DFT results

MgGa2P2 (P63/mmc), Y substituting for Mg, 12.5% Y | GGA-PBEsol | N(E) within ~0.4 eV of EF 0.100 states/eV per atom
Sn2SiGe3 (No. 156), neutral native Ge interstitial, 24-atom cell | GGA-PBEsol | N(E) within ~0.4 eV of EF 0.223 states/eV per atom
Mn3Ti2NbP6 (No. 162) | BLYP | N(E) within ~0.4 eV of EF 0.734 states/eV per atom | DOS spin polarization near EF -19.27 % | largest local spin magnetic moment μ_spin 2.366 Bohr magnetons
AuInGe2N4 (No. 82) | GGA-PBEsol | N(E) within ~0.4 eV of EF 0.061 states/eV per atom
HfZrN2 (P-3m1), Sc substituting for Zr, 1 in 8 | LDA | N(E) within ~0.4 eV of EF 0.250 states/eV per atom
LaScSb (No. 139), neutral Sc on the La site, 30-atom cell | r²SCAN | N(E) within ~0.4 eV of EF 1.229 states/eV per atom
rock-salt SiC | GGA-PBE (remark: doubtful) | N(E) within ~0.4 eV of EF 0.136 states/eV per atom
YTaSe2S4 (No. 6) | r2SCAN+D3(BJ) | N(E) within ~0.4 eV of EF 0.193 states/eV per atom | excess enthalpy over a mechanical mixture of Pm YTaS6 and Pm YTaSe6 10.27 meV/atom
Li6CdTl5 (No. 156) | GGA-PBE | N(E) within ~0.4 eV of EF 0.333 states/eV per atom
La2Al3In (No. 25), Ge dopant on an Al site (next to 3 Al), 1 in 12 | r²SCAN | N(E) within ~0.4 eV of EF 0.516 states/eV per atom
WMo (Pmm2), V substituting for W (site 3 of 4), 1 in 16 | rev-vdW-DF2 | N(E) within ~0.4 eV of EF 0.534 states/eV per atom
VZn3 (No. 221), In dopant on a Zn site, 1 in 24 | r2SCAN+SOC | N(E) within ~0.4 eV of EF 0.461 states/eV per atom
Li2Si (No. 166) | GGA-PBE | N(E) within ~0.4 eV of EF 0.182 states/eV per atom
B2 CoAl (No. 221), Pd dopant on a Co site, 1 in 16 | GGA-PBE (remark: doubtful) | N(E) within ~0.4 eV of EF 0.493 states/eV per atom | DOS spin polarization near EF 2.93 %
MgCdSn2Se4 (No. 65), Cl dopant on a Se site (next to 1 Cd, 1 Mg and 4 Sn), 12.5% Cl | GGA-PBE | N(E) within ~0.4 eV of EF 0.165 states/eV per atom
Mo2CuAl5 (No. 123), neutral Al vacancy (next to 6 Al, 2 Cu and 4 Mo), 32-atom cell | LAK | N(E) within ~0.4 eV of EF 0.326 states/eV per atom